Computed values

According to MACE-MPA-0 (machine-learned potential), Zn8PdPt (space group P4/m) has a K_0 of 100 GPa.

At the MACE-MPA-0 (machine-learned potential) level, V3CN2 (space group Amm2) shows a K_0 of 252 GPa.

At the PBEsol level, HfNbTi2C4 (space group Cmmm) shows a K_0 of 275 GPa.

At the PBEsol level, hexagonal magnesium diboride shows a K_0 of 151 GPa. Experiment gives it a bulk modulus of 151 GPa.

According to PBEsol, sodium metaborate (space group I-42d) has a K_0 of 153 GPa.

According to PET-OMat-S (machine-learned potential), Ag2HgPbTe4 (space group I-42m) has a K_0 of 35 GPa.

At the MACE-MPA-0 (machine-learned potential) level, BaCuIn5 (space group P4/mmm) shows a K_0 of 37 GPa.

According to PBEsol, Ta4Ru3Al (space group P4/mmm) has a K_0 of 214 GPa.

According to PET-OMat-S (machine-learned potential), RbYTe2 (space group R-3m) has a K_0 of 27 GPa.

According to vdW-DF-C09, Y2Rh (space group Fm-3m) has a K_0 of 81 GPa.

According to rVV10, WTlOI3Br (space group Cm) has a K_0 of 31 GPa.

At the PBEsol level, AuTaO3 (space group R-3c) shows a K_0 of 225 GPa.